DFT results

Within r²SCAN+rVV10, orthorhombic CsAgCuVTe4 (Ama2) is found to have a volume of 32.4 Å³ per atom.

rhombohedral MgCd2GeTe2Se2 (R3m) was studied in DD-RSH-CAM with spin-orbit coupling, where its calculated band gap equals 1.41 eV.

Cd3MnO4 (I4/mmm) was studied in r²SCAN+U, Reuss's bound at 300 K, where its KR (300 K, r2SCAN+U) equals 142.3 GPa.

Within HSEsol, orthorhombic MgSnAsP (I2_12_12_1) is found to have an optical dielectric constant of 8.55, a lowest optical phonon frequency ω_opt(Γ) of 78 cm⁻¹ and a wavenumber of the highest vibrational mode at the Brillouin zone center with TO–LO splitting of 378 cm⁻¹.

trigonal Ba2MgF6(01-12) (P-3m1) was studied in r²SCAN, where its surface formation energy equals 0.57 J m⁻².

orthorhombic Li2Cu (Fmmm) (spin-orbit: if heavy) was studied in r²SCAN, where its logarithmic moment ω_log of the Eliashberg spectral function at the r2SCAN level, after any spin-orbit correction equals 17.9 meV and its r2SCAN λ⟨ω²⟩ with spin-orbit correction where applied equals 201 meV².

Within r²SCAN, the (001) surface of Pb3CrO6 (P-1) (no spin) is found to have a surface formation energy of 0.26 J m⁻².

Within r²SCAN, Ga (P42/mnm) is found to have a density ρ of 5.20 g/cm3, a formation energy ΔEcp relative to the most competing phases of 290 meV per atom, a cohesive energy (E_coh) of 2.55 eV atom⁻¹ and an electronic DOS g(EF) of 0.37 per eV per atom. In the lab, Ga (Cmce) shows a cohesive energy of 2.82 eV per atom (sublimation energy). In the lab, Ga (face-centred orthorhombic, Cmce) shows a density of 5.91 g/cm³ (293 K).

Within r²SCAN+rVV10, cubic Na3In5F12 (Im-3) is found to have a magnetic moment of 0.00 μ_B/atom.

monoclinic AgCd2InSb4 (Pc) was studied in r²SCAN, where its density ρ equals 6.69 g/cm3, its formation energy ΔEcp relative to the most competing phases equals 55 meV per atom and its cohesive energy (E_coh) equals 2.26 eV atom⁻¹.

Within G0W0@r²SCAN (with r²SCAN's spin-orbit coupling added), monoclinic Na4CdP2 (C2) is found to have a calculated direct bandgap Eg,dir (G0W0 with SOC) of 1.48 eV and a calculated energy difference between the lowest direct and fundamental quasiparticle gaps (G₀W₀ including spin–orbit coupling) of 0.00 eV.

Within r²SCAN, AlTaO4 (I41/a) (remark: without LO-TO splitting) is found to have a highest optical phonon frequency at Γ of 836 cm⁻¹.

Within r²SCAN+U, tetragonal Ba6SrNi2O9 (I4mm) is found to have a density ρ of 5.96 g/cm3 and a formation energy ΔEcp relative to the most competing phases of 31 meV per atom.

Within r²SCAN, Cu4Te3 (R-3m) is found to have a root-mean-square band velocity at EF of 5.33 10⁵ m/s, a plasma energy along the a direction of 4.49 eV, a plasma energy along the b direction of 4.49 eV and a c-axis plasma energy ħω_p of 2.23 eV.

BaCa2WO6 (R3) (temperature: 300) was studied in Boltzmann equation in PET-MAD, on a structure that the potential relaxed and DFT didn't, where its relative coherence contribution to the lattice thermal conductivity at 300 K (BTE, machine-learned potential) equals 12.17 %, its fraction of the scattering of heat-carrying phonons arising from four-phonon (4ph) processes at 300 K in a Boltzmann transport calculation with a machine learning interatomic potential (MLIP) equals 6.2 %, its MLIP-BTE mean free path Λ50 at 50% thermal conductivity accumulation at 300 K equals 27.8 nm, its a-axis lattice thermal conductivity at 300 K (BTE, machine-learned potential) equals 3.10 W/m-K, its MLIP-BTE κl ∥ b at 300 K equals 3.10 W/m-K and its κL along c at 300 K (MLIP-BTE) equals 2.56 W/m-K.

monoclinic Li5AgIn4Al2Te12(031) (C2) was studied in r²SCAN, where its surface formation energy equals 0.36 J m⁻².